Simulation summary

Q: What does PBEsol on HSE06 geometries give for the titanium–zirconium complex (TiAl–ZrAl) in AlN (charge +1, spin 1/2, about Cs symmetry, nucleus: Al with 4 N at 1.87 to 1.90 Å, 3.16 Å from the atom with the most spin, mean of 2 alike)?
A: The ²⁷Al nuclear quadrupole coupling constant (NQCC) is 2.00 MHz and the integrated spin magnetization in the atom's Voronoi volume is 0.004 electrons.

Task: estimate the PBEsol on HSE06 geometries result for La on Al's site next to Zr on Al's site in α-Al2O3 in R-3c (charge -1, spin 1, about C1 symmetry, nucleus: Al with 6 O at 1.83 to 2.03 Å, 3.53 Å from the atom with the most spin).
Answer: ²⁷Al nuclear quadrupole coupling constant (NQCC) -7.66 MHz and integrated spin magnetization in the atom's Voronoi volume 0.006 electrons